Task: estimate the DD-PBE0 on HSE06 geometries result for N on P's site next to a vacancy of Ga in zinc-blende GaP (space group F-43m) (charge -1, spin 1, about C3v symmetry, nucleus: P with 4 Ga at 2.36 to 2.39 Å, 3.93 Å from the atom with the most spin, mean of 6 alike).
Answer: net spin on the atom (in its Voronoi cell) 0.040 electrons

Q: What does HSE06 give for the gallium–aluminum complex (Ga_Si–Al_Si) in alpha-quartz SiO2 (space group P3_221, trigonal) (charge -1, spin 1/2, about C1 symmetry, nucleus: Si with 4 O at 1.58 to 1.63 Å, 3.67 Å from the atom with the most spin)?
A: The net spin on the atom (in its Voronoi cell) is 0.000 electrons.

Q: What does PBEsol on HSE06 geometries give for B on Si's site next to Mg on Si's site in 4H-SiC (space group P63mc) (4H polytype, charge -2, spin 1/2, on the quasi-cubic site of Si and the quasi-cubic site of Si, about C1 symmetry, nucleus: Si with 4 C at 1.87 to 1.91 Å, 1.88 Å from the atom with the most spin)?
A: The net spin on the atom (in its Voronoi cell) is 0.015 electrons.

Task: estimate the PBEsol on HSE06 geometries result for Ag on Zn's site next to Li on Zn's site in wurtzite ZnO (space group P63mc) (charge 0, spin 1, about Cs symmetry, nucleus: Zn with 4 O at 1.92 to 2.01 Å, 3.34 Å from the atom with the most spin, mean of 2 alike).
Answer: net spin on the atom (in its Voronoi cell) 0.011 electrons

Task: estimate the DD-PBE0 on HSE06 geometries result for Lu on Hf's site next to interstitial Cu in monoclinic HfO2 (space group P21/c) (charge +1, spin 1/2, about C1 symmetry, nucleus: Lu with 7 O at 2.14 to 2.32 Å, part of the defect, 2.99 Å from the atom with the most spin).
Answer: net spin on the atom (in its Voronoi cell) -0.002 electrons

Task: estimate the HSE06 result for interstitial Ni in α-Al2O3 (space group R-3c) (charge +3, spin 1/2, about Ci symmetry, nucleus: Ni with 6 O at 1.85 to 1.98 Å and 2 Al at 2.27 to 2.28 Å, part of the defect and with the most spin).
Answer: net spin on the atom (in its Voronoi cell) 0.807 electrons, net s spin on the atom (in its PAW sphere) 0.002 electrons, net p spin on the atom (in its PAW sphere) -0.002 electrons and net d spin on the atom (in its PAW sphere) 0.798 electrons

Q: What does HSE06 give for the hydrogen–boron complex (H_i–B_Ga) in GaAs (charge 0, spin 1/2, about C3v symmetry, nucleus: Ga with 4 As at 2.45 Å, 6.59 Å from the atom with the most spin, mean of 3 alike)?
A: The net spin on the atom (in its Voronoi cell) is 0.005 electrons, the net s spin on the atom (in its PAW sphere) is 0.002 electrons, the net p spin on the atom (in its PAW sphere) is 0.002 electrons and the net d spin on the atom (in its PAW sphere) is 0.001 electrons.

Task: estimate the HSE06 result for the niobium–nitrogen complex (Nb_Zr–N_O) in monoclinic ZrO2 (charge +1, spin 1/2, on the O site with 3 Zr at a mean 2.09 Å, about C1 symmetry, nucleus: Zr with 6 O at 2.03 to 2.27 Å and 1 N at 2.25 Å, 2.25 Å from the atom with the most spin) (remark: this charge is never the stable one).
Answer: net spin on the atom (in its Voronoi cell) -0.008 electrons, net s spin on the atom (in its PAW sphere) -0.002 electrons and net d spin on the atom (in its PAW sphere) -0.008 electrons

Task: estimate the HSE06 result for the platinum–gallium complex (Pt_Si–Ga_Si) in Si (charge 0, spin 1/2, about Cs symmetry, nucleus: Si with 4 Si at 2.35 to 2.36 Å, 5.99 Å from the atom with the most spin, mean of 2 alike).
Answer: net spin on the atom (in its Voronoi cell) 0.019 electrons, net s spin on the atom (in its PAW sphere) 0.002 electrons, net p spin on the atom (in its PAW sphere) 0.007 electrons and net d spin on the atom (in its PAW sphere) 0.001 electrons

Task: estimate the DD-PBE0 on HSE06 geometries result for the indium–vacancy pair (V_Ge–In_Ge) in Ge (at the measured lattice, charge 0, spin 1/2, about C2h symmetry, nucleus: Ge with 4 Ge at 2.45 to 2.49 Å, 2.49 Å from the atom with the most spin, mean of 2 alike) (remark: probably depends on the cell's size; sensitive to the k-mesh).
Answer: net spin on the atom (in its Voronoi cell) 0.010 electrons

Task: estimate the HSE06 result for vanadium (V, which isn't a vacancy) on Si's site in Si2N2O (space group Cmc21) (charge -1, spin 1, about C1 symmetry, nucleus: Si with 1 O at 1.63 Å and 3 N at 1.67 to 1.74 Å, 3.02 Å from the atom with the most spin).
Answer: net spin on the atom (in its Voronoi cell) 0.005 electrons, net s spin on the atom (in its PAW sphere) 0.002 electrons, net p spin on the atom (in its PAW sphere) 0.003 electrons and net d spin on the atom (in its PAW sphere) 0.001 electrons

Q: What does HSE06 give for the silicon–lanthanum complex (Si_Hf–La_Zr) in ordered Hf0.5Zr0.5O2 (space group Pc, monoclinic) (polar orthorhombic phase, Hf and Zr in alternate (001) planes, charge 0, spin 1/2, about C1 symmetry, nucleus: Zr with 7 O at 2.03 to 2.41 Å, 2.05 Å from the atom with the most spin) (remark: a lower, rearranged state exists)?
A: The net spin on the atom (in its Voronoi cell) is -0.008 electrons, the net s spin on the atom (in its PAW sphere) is -0.002 electrons and the net d spin on the atom (in its PAW sphere) is -0.007 electrons.

Task: estimate the r2SCAN on HSE06 geometries result for the indium–fluorine complex (In_Sn–F_O) in rutile SnO2 (space group P4_2/mnm, tetragonal) (charge +1, spin 1/2, about Cs symmetry, nucleus: Sn with 6 O at 2.04 to 2.09 Å, 4.79 Å from the atom with the most spin, mean of 2 alike).
Answer: net spin on the atom (in its Voronoi cell) 0.000 electrons

Task: estimate the HSE06 result for the vacancy–silicon complex (V_O–Si_La) in hexagonal La2O3 (space group P-3m1, trigonal) (charge 0, spin 1/2, on the O site with 4 La at a mean 2.39 Å, about Cs symmetry, nucleus: La with 7 O at 2.33 to 2.77 Å, 3.85 Å from the atom with the most spin, mean of 2 alike) (remark: this charge is never the stable one).
Answer: net spin on the atom (in its Voronoi cell) 0.004 electrons, net d spin on the atom (in its PAW sphere) 0.002 electrons and net f spin on the atom (in its PAW sphere) 0.001 electrons

Task: estimate the DD-PBE0 on HSE06 geometries result for Co on Hf's site in HfSiO4 (space group I41/amd) (charge -3, spin 1, about C2v symmetry, nucleus: Si with 4 O at 1.59 to 1.64 Å, 3.77 Å from the atom with the most spin, mean of 2 alike).
Answer: net spin on the atom (in its Voronoi cell) 0.000 electrons